Simulation summary

formula & space group & functional & result \\
\hline
Ir2LaNbTi & #119 & r2SCAN meta-GGA & unscreened intraband plasma energy 3.81 eV; unscreened plasma energy (minimum over polarisation directions) 2.57 eV; lowest plasmon frequency 12.83 eV; solar-weighted absorptance of an optically thick sample 46 %; luminous transmittance T_lum for a 10 nm thin film 23 %; hyperbolic bandwidth 0.00 eV \\
In2IrNa2O6 & #12 & r2SCAN meta-GGA & zz component of the Na electric-field-gradient tensor in its principal axis system -0.77 ×10²¹ V/m²; Na quadrupolar asymmetry parameter ηQ 0.42; magnitude of the Na quadrupole coupling constant 1.93 MHz; max. NQR freq. (Na) 0.991 MHz; zz component of the In electric-field-gradient tensor in its principal axis system 9.52 ×10²¹ V/m²; In quadrupolar asymmetry parameter ηQ 0.09 \\
Ba6Te3SeS2 & C2/m & r2SCAN+rVV10 & bulk modulus B0 38 GPa \\
CoLiO3Rb & #63 & r2SCAN+U & magnitude of the Li quadrupole coupling constant 0.047 MHz; max. NQR freq. (Li) 0.025 MHz; zz component of the Co electric-field-gradient tensor in its principal axis system 6.33 ×10²¹ V/m²; Co quadrupolar asymmetry parameter ηQ 0.14; magnitude of the Co quadrupole coupling constant 64.3 MHz; max. NQR freq. (Co) 13.7 MHz \\